| Formula | Space group | System | Method | Remark | Result |
|---|---|---|---|---|---|
| hydroxylated m-HfO2(-111) with 2.3 terminal and 2.3 bridging OH groups per nm² | - | band of the O-H stretch of hydrogen-bonded OH bonded to two Hf (the lower in wavenumber of 2 such; one mode per cell) at the reacting site after the step O-H* + Si(nPr)Cl3 → O-Si(nPr)Cl2* + HCl, 1.3 nm² cell | rev-vdW-DF2 | such values missed their lab check in r2SCAN+rVV10; the product may have lower forms | harm. freq. 3085 cm-1 |
| (101)-oriented alpha-cristobalite SiO2 with 4.9 Q3 Si-OH surface sites per nm² | - | band of the bend of CH bonded to two C and Ru (mixed with the Si-O stretch of OH bonded to Ru and Si; the 5th highest in wavenumber of 5 such; 7 modes per cell) at the reacting site before the step O-Ru(C5H5)* + HCOOH → O-Ru(O2CH)* + CpH (earlier: RuCp2 binds at O-H and loses Cp as CpH), 1.6 nm² cell | r²SCAN+rVV10 | such values missed their lab check in r2SCAN+rVV10 | harmonic vibrational frequency (intensity-weighted average) 853 cm-1; harmonic wavenumber ν̃ of the deuterated analogue (D instead of H) 724 cm-1 |
| pristine Rh(111) slab | - | band of the rock of CH3 bonded to two Rh (2 modes per cell) at the reacting site after the step OMe* → O* + CH3* (earlier: OMe is adsorbed alone), 1.0 nm² cell | rev-vdW-DF2 | such values missed their lab check in r2SCAN+rVV10; the product may have lower forms | harmonic vibrational frequency (intensity-weighted average) 639 cm-1 |
| α-Al2O3(0001) (hydroxylated, bridging OH: 15.3 nm⁻²) | - | band of the wag of CH2 bonded to C and Si (mixed with the rock of CH3 bonded to C; twist of CH2 bonded to C and Si; 2 modes per cell) at the reacting site after the step O-H* + Si(nPr)Cl3 → O-Si(nPr)Cl2* + HCl, 1.4 nm² cell | DFT (PBEsol) | such values missed their lab check in r2SCAN+rVV10; the product may have lower forms | harmonic vibrational frequency (intensity-weighted average) 1163 cm-1 |
| AlN(10-10) with NH2 and H coadsorbed one per site on all first-layer Al and N atoms respectively | - | band of the Al-N stretch of NH2 bonded to Al (the higher in wavenumber of 2 such; one mode per cell) at the reacting site before the step N-H* + HfCl4 → N-HfCl3* + HCl, 0.9 nm² cell | HSE06-D3(BJ) | less sure, as it couples to atoms that were held | harm. freq. 767 cm-1 |
| InGaZnO4 (amorphous, surface OH: 6.9 nm⁻²) | - | band of the W-O stretch of O bonded to Ga and W (mixed with the Ga-O stretch of O bonded to Ga and W; one mode per cell) at the reacting site after the step O-H* + WF6 → O-WF5* + HF, 1.2 nm² cell | rev-vdW-DF2 | such values missed their lab check in r2SCAN+rVV10; one small patch, and a learned potential made the glass; the product may have lower forms | harm. freq. 837 cm-1 |
| (0001) surface of β-Si3N4 bearing 6.0 NH2 and 6.0 NH per square nanometer | - | band of the bend of NH bonded to two Si (the highest in wavenumber of 3 such; one mode per cell) at the reacting site after the step N-H* + B2H6 → N-B2H5* + H2, 1.5 nm² cell | r²SCAN+rVV10 | such values missed their lab check in r2SCAN+rVV10; the product may have lower forms | harm. freq. 1236 cm-1; harmonic wavenumber ν̃ of the deuterated analogue (D instead of H) 1015 cm-1 |
| diamond-cubic Ge | #227 | Si_Ge-Sb_Ge associate, at the measured lattice, charge +1, C3v symmetry, local vibrational mode: the 2nd highest of 2, mainly a stretch of Sb-Si | RPBE | - | vibrational wavenumber in the harmonic approximation using a cell with 64 sites and a single k point 361 cm-1 |
| pristine Ru(0001) slab | - | band of the symmetric C-H stretch of CH3 bonded to three Ru (one mode per cell) at the reacting site after the step NMe2* → NMe* + CH3* (earlier: NMe2 is adsorbed alone), 1.0 nm² cell | DFT (PBEsol) | such values missed their lab check in r2SCAN+rVV10; the product may have lower forms | harm. freq. 2648 cm-1 |
| wurtzite GaN | #186 | F_i-F_i associate, charge -1, Cs symmetry, local vibrational mode: the 4th highest of 4 found about its light atoms, in a phonon gap | r2SCAN meta-GGA | its lab check passed, but had no case like this | harm. freq. 351 cm-1 |
| Si(100)-(2×1), with one H on each dimer atom | - | band of the antisymmetric Hf-N stretch of N bonded to two C and Hf (mixed with the rock of CH3 bonded to C; skeletal bend at N bonded to two C and Hf; one mode per cell) at the reacting site after the step Si-H* + Hf(NEt2)4 → Si-Hf(NEt2)3* + HNEt2, 1.2 nm² cell | r²SCAN+rVV10 | the product may have lower forms | harm. freq. 439 cm-1; harmonic wavenumber ν̃ of the deuterated analogue (D instead of H) 389 cm-1 |
| 4H-SiC | P63mc | Mg on Si's site next to O on C's site, 4H polytype, charge -1, Cs symmetry, local vibrational mode: the only one, in a phonon gap | r2SCAN meta-GGA | its lab check passed, but had no case like this | harm. freq. 657 cm-1 |
| alpha-SnO | P4/nmm | N on O's site next to interstitial H, charge 0, C1 but nearly Cs symmetry, local vibrational mode: the 2nd highest of 4, a bend or wag of H across its bond to N | r2SCAN meta-GGA | - | harm. freq. 1017 cm-1; harmonic frequency with the defect's H replaced by D 733 cm-1; localised-mode wavenumber in the harmonic approximation for ¹⁵N rather than ¹⁴N on the defect's N site 1016 cm-1 |
| Mo(110) with a (2×1) half-layer of O in threefold hollows | - | band of the symmetric C-H stretch of CH3 bonded to N (one mode per cell) at the reacting site after the step SiMe3(NMe2) → SiMe3* + NMe2*, 1.1 nm² cell | rev-vdW-DF2 | such values missed their lab check in r2SCAN+rVV10; the product may have lower forms | harm. freq. 2897 cm-1 |
| bare Al(111) | - | band of the antisymmetric C-H stretch of CH3 bonded to C (4 modes per cell) at the reacting site after the step Ru(dmbd)(CO)3 → Ru(dmbd)(CO)2* + CO* (dmbd = 2,3-dimethylbutadiene), 1.1 nm² cell | r²SCAN+rVV10 | such values missed their lab check in r2SCAN+rVV10; the product may have lower forms | harmonic vibrational frequency (intensity-weighted average) 3085 cm-1; anharmonic frequency (Morse estimate) 2956 cm-1; harmonic wavenumber ν̃ of the deuterated analogue (D instead of H) 2283 cm-1 |
| zinc blende GaSb | #216 | Te_Sb-Si_Sb associate, charge 0, Cs symmetry, local vibrational mode: the 2nd highest of 3 | PBEsol at r²SCAN's lattice | - | vibrational wavenumber in the harmonic approximation using a cell with 64 sites and a single k point 356 cm-1 |